Compound  Symmetry  System  Theory  Remark  Result
HfRh2Sc  Fm-3m  -  HSE06  doubtful: this method may have relaxed the cell to another structure than the given one  electronic DOS in a window of about ±0.4 eV centered on the Fermi energy 0.508 states/eV per atom
HgSc8ZnZr2  I4/mmm  +2% [110] uniaxial strain  HSE12s  -  electronic DOS in a window of about ±0.4 eV centered on the Fermi energy 1.024 states/eV per atom; E_strain 2.417 meV atom⁻¹; uniaxial normal stress (compression negative) 1.657 GPa